Calculated properties

Crystal  System  Functional  Remark  Result
EtOH adsorbed on amorphous HfO2 with 6.7 OH per nm²  not dissociated, surface concentration 0.84E14 cm-2  HSE06-D3//r²SCAN+rVV10  not checked against measurements; one small patch, and a learned potential made the glass  adsorption energy (negative if bound) -1.10 eV
HexSH adsorbed on Si(100)-(2×1), with one H on each dimer atom  not dissociated, surface concentration 0.85E14 cm-2  r²SCAN+rVV10  not checked against measurements  adsorption energy (negative if bound) -0.45 eV
H2S adsorbed on amorphous SiO2 with 4.1 OH per nm²  coverage 0.69 per nm², intact  ωB97M-V//r²SCAN+rVV10  the same calculation in r2SCAN+rVV10 missed its lab check; one small patch, and a learned potential made the glass; the surface is metastable, as it has a lower form  adsorption energy (negative if bound) -0.46 eV
benzotriazole adsorbed on bare CoSi2(111), ending in a Si-Co-Si trilayer  not dissociated, surface concentration 0.91E14 cm-2  r²SCAN+rVV10  not checked against measurements  adsorption energy (negative if bound) -1.53 eV
CHF3 on the clean bixbyite In2O3(111) surface  not dissociated, surface concentration 0.56E14 cm-2  r²SCAN+rVV10  not checked against measurements  adsorption energy (negative if bound) -0.63 eV
SiBr4 adsorbed on Ru(0001) precovered with 1 ML H in fcc hollows  not dissociated, surface concentration 0.99E14 cm-2  rev-vdW-DF2  not checked against measurements  adsorption energy (negative if bound) -0.44 eV
atomic F adsorbed on graphite(0001)  θ = 0.77 nm⁻²  r²SCAN+rVV10  not checked against measurements  adsorption energy (negative if bound) -1.55 eV; E(adsorbate/surface) − E(surface) − ½E(F2) -0.69 eV
MoO2(acac)2 adsorbed on Mo(111)  acac: acetylacetonate  rev-vdW-DF2  this method missed its lab check; some starts fell apart, so it may be short-lived  adsorption energy E_ads (negative = bound) -6.88 eV; E_form using solid Mo and CH4, H2O and H2 gases as references 3.39 eV
SiF3CH3 adsorbed on Si-terminated tetragonal MoSi2(112)  -  r²SCAN+rVV10//rev-vdW-DF2  the same calculation in rev-vdW-DF2 missed its lab check  adsorption energy E_ads (negative = bound) -0.34 eV; energy of formation from CH4(g), SiH4(g), HF(g) and H2(g) -4.46 eV
CH3CCH on Rh(111)  -  RPBE//rev-vdW-DF2  the same calculation in rev-vdW-DF2 missed its lab check  adsorption energy E_ads (negative = bound) -1.86 eV; energy of formation from CH4(g) and H2(g) 3.11 eV
N2 adsorbed on Ge(100)-(2×1), with one H on each dimer atom  coverage 0.78 per nm², intact  ωB97M-V//r²SCAN+rVV10  not checked against measurements  adsorption energy (negative if bound) -0.15 eV
AcOH adsorbed on the bare GaAs(110) surface  not dissociated, surface concentration 0.74E14 cm-2  HSE06-D3//r²SCAN+rVV10  the same calculation in r2SCAN+rVV10 missed its lab check  adsorption energy (negative if bound) -1.08 eV
ZnMe2 adsorbed on hydroxylated wurtzite ZnO(0001), with 5.6 bridging OH per nm²  not dissociated, surface concentration 0.92E14 cm-2  ωB97M-V//r²SCAN+rVV10  not checked against measurements; the slab has an unscreened polarization field; at best metastable, as a reacted form is lower in r2SCAN+rVV10; a bond of the surface opens  adsorption energy (negative if bound) -0.95 eV
1,3-dimethylimidazol-2-ylidene adsorbed on β-Si3N4(0001) with 6.0 NH2 and 6.0 NH per nm²  not dissociated, surface concentration 0.67E14 cm-2  HSE06-D3//r²SCAN+rVV10  not checked against measurements  adsorption energy (negative if bound) -0.63 eV
SiMeCl3 adsorbed on a free monolayer of MoS2  not dissociated, surface concentration 0.72E14 cm-2  r²SCAN+rVV10 in VASP  not checked against measurements  adsorption energy (negative if bound) -0.39 eV
HCl adsorbed on Ir(111) already carrying 5.8 I adatoms per square nanometre  surface cell area 1.03 nm²  optB88-vdW//rev-vdW-DF2  the same calculation in rev-vdW-DF2 missed its lab check on clean surfaces  adsorption energy E_ads (negative = bound) -0.50 eV
Al/Ir-terminated IrAl(110) with adsorbed Al(CH3)F2  -  r²SCAN+rVV10//rev-vdW-DF2  the same calculation in rev-vdW-DF2 missed its lab check  adsorption energy E_ads (negative = bound) -2.31 eV; E_form using solid Al and CH4, HF and H2 gases as references -4.34 eV
HCHO on H-terminated Si0.5Ge0.5(100)-(2×1), with one H per dimer atom  not dissociated, surface concentration 0.82E14 cm-2  ωB97M-V//r²SCAN+rVV10  not checked against measurements; one random arrangement of the alloy; at best metastable, as a reacted form is lower in r2SCAN+rVV10  adsorption energy (negative if bound) -0.31 eV
MeCpH adsorbed on bare Cu(111)  not dissociated, surface concentration 1.14E14 cm-2  vdW-DF2  the same calculation in r2SCAN+rVV10 missed its lab check  adsorption energy (negative if bound) -0.52 eV
Al(C2H5)2Cl adsorbed on Al-terminated γ-TiAl(110)  -  rev-vdW-DF2  this method missed its lab check; some starts fell apart, so it may be short-lived  adsorption energy E_ads (negative = bound) -1.50 eV; E_form using solid Al and CH4, HCl and H2 gases as references 0.23 eV
H2S adsorbed on fluorinated rutile SnO2(110), with 4.7 terminal F and 4.7 bridging F per nm²  coverage 0.78 per nm², intact  RPA+rSE@PBEsol//r²SCAN+rVV10  not checked against measurements; probably bound too strongly, as single excitations are large; depends on the slab's thickness  adsorption energy (negative if bound) -0.86 eV
N2O adsorbed on bare Cu2O(111)  coverage 0.81 per nm², intact  ωB97M-V//r²SCAN+rVV10  distant slab atoms move, so it may depend on the cell's size; the surface is metastable, as it has a lower form  adsorption energy (negative if bound) -0.66 eV
GaMe3 adsorbed on bare monoclinic ZrO2(-111)  not dissociated, surface concentration 0.75E14 cm-2  RPA+rSE@PBEsol//r²SCAN+rVV10  not checked against measurements  adsorption energy (negative if bound) -1.48 eV
Ti(NEtMe)4 adsorbed on hydroxylated α-Al2O3(0001), with 15.3 bridging OH per nm²  not dissociated, surface concentration 0.73E14 cm-2  RPBE-D3//r²SCAN+rVV10  not checked against measurements  adsorption energy (negative if bound) -1.12 eV